First-principles data

optB88-vdW//rev-vdW-DF2 gives Co(tmeda) adsorbed on Al/Co-terminated CoAl(110) (tmeda: tetramethylethylenediamine) (remark: the same calculation in rev-vdW-DF2 missed its lab check) a formation energy (against Co(s), CH4(g), NH3(g) and H2(g)) of 4.30 eV. DD-r2SCAN predicts that Ta replacing Si in zinc-blende SiGe (space group F$\bar{4}$3m) (an ordered alloy, net spin 1 μB at charge 0 and 2 μB at charge -1) (remark: from an extrapolated curve; such barriers missed their lab check, and real ones can be far lower) has a classical capture barrier from the configuration-coordinate curves (hole capture at charge -1) of 2.48 eV. r2SCAN gives a Zn atom (bonded to 5 O; 3.28 Å from the defect) at an O vacancy holding one H (charge +1; as H on metal; the missing O was bonded to 1 In, 1 Ga and 2 Zn; nearest metals Ga at 1.8 Å, Zn at 2.0 Å, Zn at 2.4 Å, In at 2.6 Å and Zn at 3.5 Å) in amorphous oxide with a metal composition of In:Ga:Zn = 2:1:3 (remark: not checked against measurements; a learned potential made the glass; without the cell's charged background, about 0.2 eV higher per unit of positive charge; with the core hole its sign may differ) an initial-state Zn 1s binding-energy shift (relative to its element's mean in the defect-free film) of 0.23 eV and an initial-state Zn 1s binding-energy shift (relative to the same atom without the defect) of 0.02 eV. r2SCAN+rVV10 predicts that polar orthorhombic (Pca21) ZrO2 with Ce on 6.25% of the cation sites ((111) film at +1% biaxial strain, one quasi-random Zr30Ce2O64 cell) has an effective coordination number of Ce of 6.7, a mean bond length of Ce of 2.271 Å, an effective coordination number of Zr of 6.7, a mean bond length of Zr of 2.154 Å, an effective coordination number of O of 3.4 and a mean bond length of O of 2.159 Å. harmonic transition-state theory on r2SCAN+rVV10//rev-vdW-DF2 predicts that Al(CH$_{3}$)$_{2}$_ads + MoO$_{2}$Br$_{2}$_ads → Al(CH$_{3}$)$_{2}$Br_ads + MoO$_{2}$Br_ads over Mo(111) (remark: the same calculation in rev-vdW-DF2 missed its lab check on barriers; the barrier may be too low, as DFT didn't follow the whole path) has a log10 of the forward rate constant in s⁻¹ (200 °C, per site at unit coverages) of 5.0, a log10 of the forward rate constant in s⁻¹ (300 °C, per site at unit coverages) of 6.2, a log10 of the forward rate constant in s⁻¹ (400 °C, per site at unit coverages) of 7.1 and a log10 of the backward rate constant in s⁻¹ (300 °C, per site at unit coverages) of 3.1. r2SCAN+rVV10 gives a freestanding (001)-oriented antipolar Pbca Hf$_{0.5}$Zr$_{0.5}$O$_{2}$ thin film with a thickness of 6 cation layers (indexed on a 10.0 × 5.2 × 5.1 Å cell, Hf and Zr in alternate planes, at +3% biaxial strain, bare) (remark: not checked against measurements) a spacing between cation layers 1 and 2 (counted from the surface, mean of both faces) of 2.557 Å, a spacing between cation layers 2 and 3 (counted from the surface, mean of both faces) of 2.508 Å and a spacing between cation layers 3 and 4 (counted from the surface, mean of both faces) of 2.490 Å. PBEsol ΔSCF on r2SCAN+rVV10 geometries predicts that a P atom (in ClP; bonded to Cl, and to O and 2 Ru of the surface) of reacted PCl3 (split into ClP (on O and Ru) and 2 × Cl (on Ru)) on Ru(0001) surface with a 1/4 ML p(2×2) oxygen adlayer in hcp hollow sites (coverage 0.99 per nm²) (remark: not checked against measurements; other products may be lower) has a core-level P 2p3/2 binding-energy shift (relative to P bonded to 3 Cl in gaseous PCl3, after adding the adsorbate-free surface's work function) of -3.95 eV. LDA predicts that tetragonal (P42/nmc) ZrO2 with Y on 6.25% of the cation sites and compensating vacancies on 1.56% of the O sites, with the dopants filling adjacent cation planes in turn, normal to the polar phase's c axis (stress-free, Zr30Y2O63 cell) (remark: the same calculation in r2SCAN+rVV10 missed its lab check) has a mean static permittivity (at fixed strain) of 35.3, a lowest principal static permittivity (at fixed strain) of 23.4, a middle principal static permittivity (at fixed strain) of 40.5 and a highest principal static permittivity (at fixed strain) of 41.8. HSE06 gives Be on Si's site in diamond cubic Si (space group Fd-3m) (in its lowest form at each charge) (remark: the spin is unsure) a relaxation volume (charge 0) of -5.9 Å³, a slope of the formation energy with tensile biaxial strain in the (001) plane (charge 0) of 45 meV/%, a slope of the formation energy with tensile strain under uniaxial stress along [110] (charge 0, minimum over orientations) of -6 meV/% and a slope of the formation energy with tensile strain under uniaxial stress along [110] (charge 0, maximum over orientations) of 48 meV/%. HSE06 on r2SCAN geometries predicts that an O atom (bonded to 3 In; 2.83 Å from the defect) at interstitial H (charge +1; as a hydroxyl; nearest metals In at 2.6 Å, In at 2.6 Å, In at 2.6 Å, In at 3.1 Å and In at 3.5 Å) in glassy In$_{2}$O$_{3}$ (remark: such values missed their lab check; a learned potential made the glass) has a quadrupole coupling C_Q of ¹⁷O of 5.52 MHz. r2SCAN predicts that an O atom (bonded to 2 In and 1 Ga at 1.87 to 2.15 Å) in amorphous InGaZnO4 of low density (4.75 g/cm³) (defect-free, quenched sample 8) (remark: such values missed their lab check; a learned potential made the glass) has a quadrupole coupling C_Q of ¹⁷O of 4.84 MHz and a field-gradient asymmetry η of 0.76. rev-vdW-DF2 gives the MnP-type RhSi(011) slab with one Sb-for-Si substitution 1.4 Å from its Si-terminated surface (axes b < a < c, Sb relaxes off the site) a height of Sb above the clean surface's top atoms of 0.84 Å, a displacement of Sb from the lattice site of 2.22 Å, a distance from Sb to the nearest Rh of 2.64 Å, a distance from Sb to the nearest Si of 2.71 Å, a Bader charge of Sb of 0.30 e and a largest displacement of a host atom of 0.98 Å. RPBE//rev-vdW-DF2 gives the reaction SiF3I* → SiF2I* + F* on Co/Si-terminated CoSi(100) (remark: not checked against measurements) a reaction energy (each species adsorbed separately) of -0.75 eV. harmonic transition-state theory on RPBE//rev-vdW-DF2 gives SiI$_{3}$OH* dissociation to SiI$_{3}$* + OH* on Si-terminated WSi$_{2}$(112) (tetragonal phase) (remark: a lower path, on which other bonds change too, may exist; only an estimate, as no saddle converged; further bonds break past the saddle) a log10 of the backward rate constant in s⁻¹ (300 °C, per site at unit coverages) of -3.1 and a log10 of the reaction probability per collision from the gas (300 °C) of -11.5. LDA on r2SCAN+rVV10 geometries gives a free-standing (-111) film of 6 cation layers cut from monoclinic (P21/c) HfO2 (bare, doped with 2 Sc for Hf and 1 O vacancy per 44 Å² cell, dopants in the second cation layer) (remark: not checked against measurements) a solution energy (taking up bixbyite Sc2O3 and giving off monoclinic HfO2) of 0.692 eV per Sc and a change on doping in the vacuum-level step (face near the dopants minus far face) of 0.02 eV. r2SCAN molecular dynamics predicts that one impact of a neutral 5 eV O atom on clean m-HfO$_{2}$($\bar{1}$11) (incident along the normal, on a line that passes 0.80 Å from O 1.2 Å below the top and 1.59 Å from Hf 1.2 Å below the top, slab at 0 K, at the moment of the greatest force on the projectile) (remark: one trajectory, not a mean) has a force on the projectile of 17.3 eV/Å, a distance from the projectile to the nearest O atom of 1.22 Å and a depth of the projectile (below the host's highest atom, negative above it) of 0.46 Å. r2SCAN ΔSCF on r2SCAN+rVV10 geometries gives a surface Ru atom (bonded to 6 Al and 4 Ru, and to O of the adsorbate; level with the adsorbate-free surface's top heavy atom; one of 4 alike) beside reacted O3 (split into 3 × O (on Al and Ru)) on clean RuAl(110) (coverage 1.00 per nm²) (remark: its lab check passed, but had no case like this; its calibration, in a metal, may not carry over; other products may be lower) a core-level Ru 3d5/2 binding energy (from the Fermi level, calibrated to one measured line) of 279.01 eV. scalar-relativistic r2SCAN predicts that the Li–O pair (neutral atoms, isolated) (lowest electronic state found, head-on collision, by centre-of-mass energy) (remark: not checked against measurements) has a distance of closest approach (at 1 eV) of 1.088 Å, a distance of closest approach (at 3 eV) of 1.024 Å, a distance of closest approach (at 10 eV) of 0.884 Å, a distance of closest approach (at 30 eV) of 0.670 Å, a distance of closest approach (at 100 eV) of 0.4309 Å and a distance of closest approach (at 300 eV) of 0.2824 Å. r2SCAN gives Ta-site Rh in amorphous Ni$_{50}$Ta$_{50}$ (mean over sites) (remark: this method missed its lab check; a learned potential made the glass; only 2 sites gave a value; sites were chosen for an easy hop of the host's atom) an activation energy of the vacancy hop relative to Ta's own (barrier difference less binding) of 0.85 eV. binary-encounter-Bethe (BEB) theory on Hartree-Fock orbitals with an ωB97M-V threshold predicts that gaseous SnCl3Br (name: bromotrichlorotin) (remark: not checked against measurements) has an electron-impact ionization rate coefficient (Maxwellian electrons, kT = 2 eV) of 2.4e-16 m³/s, an electron-impact ionization rate coefficient (Maxwellian electrons, kT = 3 eV) of 2.5e-15 m³/s, an electron-impact ionization rate coefficient (Maxwellian electrons, kT = 5 eV) of 1.9e-14 m³/s and an electron-impact ionization rate coefficient (Maxwellian electrons, kT = 10 eV) of 1.1e-13 m³/s. B2GP-PLYP-D3(BJ)//ωB97X-D3(BJ) predicts that gaseous SiMe2(SH) (name: dimethyl(sulfanyl)silicon) (remark: not checked against measurements) has a vertical ionization energy of 7.33 eV, an adiabatic ionization energy of 6.24 eV, a vertical electron affinity of 0.56 eV, an adiabatic electron affinity of 1.32 eV and an anion vertical detachment energy of 2.04 eV. r2SCAN gives an O atom (bonded to 3 In and 1 Ga; 2.88 Å from the defect) at an O vacancy (charge 0; the missing O was bonded to 1 In and 2 Ga; nearest metals Ga at 1.6 Å, Ga at 1.9 Å, In at 2.0 Å, Ga at 3.2 Å and In at 3.2 Å) in In-Ga-O in the amorphous phase (In:Ga at. ratio 3:1) (remark: such values missed their lab check; a learned potential made the glass; the sign means little, as η is near 1) a quadrupole coupling C_Q of ¹⁷O of 2.39 MHz and a field-gradient asymmetry η of 0.97. r2SCAN+rVV10 predicts that gaseous GaF(OCH3)2 has a dimerisation energy (per dimer, negative if bound) of -2.35 eV. PBE0-D3(BJ)//ωB97X-D3(BJ) predicts that the gas-phase dissociation InH2(iPr) → InH(iPr) + H (remark: not checked against measurements) has a bond dissociation energy at 0 K of 2.82 eV. r2SCAN+rVV10 gives the band of the scissor of NH2 bonded to Si (6 modes per cell) at the reacting site after the step N-MoF5* + N2H4 → N-MoF4(NHNH2)* + HF (earlier: MoF6 binds at N-H and loses F as HF; one surface proton had also moved) on (0001) face of beta-Si$_{3}$N$_{4}$ carrying 6.0 NH$_{2}$ sites and 6.0 NH sites per nm² (1.5 nm² cell) (remark: such values missed their lab check in r2SCAN+rVV10; the product may have lower forms) a harmonic wavenumber of the band's lowest mode of 1530 cm-1, a harmonic wavenumber of the band's highest mode of 1593 cm-1, a harmonic wavenumber (as seen by a field normal to the surface) of 1562 cm-1 and a harmonic wavenumber (as seen by a field parallel to the surface) of 1576 cm-1. rev-vdW-DF2 predicts that F at a subsurface interstitial site of Al-terminated θ-CuAl$_{2}$(001) (the most weakly bound atom of an adsorbed layer of 9.6 F atoms/nm² (7 per cell), with the others left on the surface, most stable site up to 2.15 Å deep) (remark: the layer reconstructs the surface, and other reconstructions may be lower; a whole plane shifted sideways, so it may depend on the slab's size; metastable, as a structure with a displaced host atom lies lower) has a largest displacement of a host atom (in the cell, from all its F atoms together) of 2.50 Å and a strain energy of the host lattice (in the cell, from all its F atoms together) of 3.46 eV. detailed balance with unit sticking on rev-vdW-DF2 gives SiFI3 on Si-terminated Mo3Si(110) (remark: this method missed its lab check on binding energies; some starts fell apart, so it may be short-lived) a log10 of the desorption rate constant in s⁻¹ (200 °C) of -7.1, a log10 of the desorption rate constant in s⁻¹ (300 °C) of -2.9 and a log10 of the desorption rate constant in s⁻¹ (400 °C) of 0.1. PBEsol + non-self-consistent spin-orbit coupling on rescaled r2SCAN geometries predicts that a free-standing 1.69 nm thick (111) film of PtAl (space group P2$_{1}$3) (24 atomic layers, unlike faces with the top one Pt-terminated and cut 0.87 Å above the next Al layer, 300 K, current along [10-1]) (remark: not checked against measurements) has a ballistic conductance per width of 3.85 G₀/nm, a ballistic conductance per cross-sectional area of 0.177 ×10¹⁵ S/m², a ratio to the bulk's ballistic conductance per area of 0.888 and a ratio to the bulk's conductivity (at the same constant relaxation time) of 0.493. ωB97X-D3(BJ) gives the gas-phase abstraction Pt(MeCp)(CH3)3 + CH3 → Pt(MeCp)(CH2)(CH3)2 + CH4 a C-H distance (reacting bond in the first reactant) of 1.10 Å, a C-H Mayer bond order (reacting bond in the first reactant) of 0.96, a Hirshfeld charge on the Pt in the first reactant of 0.49 e and a Hirshfeld charge on the C at the reaction site in the first reactant of -0.22 e. transition-state theory on PBE0-D3(BJ) with Lindemann falloff gives the gas-phase reaction Ta((CH3)3CN)(N(CH3)2)3 → Ta((CH3)3CN)(CH3NCH2)(N(CH3)2) + HN(CH3)2 (remark: the same calculation in ωB97M-V missed its lab check on main-group rates; the saddle lies below the separated products) a log10 of an upper bound on the rate constant in s⁻¹ (300 °C, in 100 Pa of N2) of -4.4. ωB97M-V//ωB97X-D3(BJ) gives GaF$_{2}$(OH)⁻(g) → GaF$_{2}$⁻(g) + OH(g) (remark: not checked against measurements) a dissociation energy at 0 K of 2.63 eV. RPBE predicts that a single iron adatom on bare TiN(111) ending in Ti (remark: the same calculation in r2SCAN+rVV10 missed its lab check on barriers; functionals disagree on its spin; the slab's magnetism may be an artefact) has a hopping diffusion barrier in the easiest direction of 0.131 eV.